Calculated properties

fluorinated monoclinic HfO2(-111), with 18.3 F per nm², surface Hf atom (bonded to 3 O and 4 F, and to O of the adsorbate; 2.1 Å below the adsorbate-free surface's top heavy atom) beside intact adsorbed hexafluoroacetylacetone (enol), coverage 0.76 per nm²; r2SCAN on r2SCAN+rVV10 geometries (remark: the surface is metastable, as it has a lower form; a bond of the surface opens); Q_Bader of Hf (ground state): 2.74 e; final-state Bader charge of Hf, including the core-hole charge: 2.91 e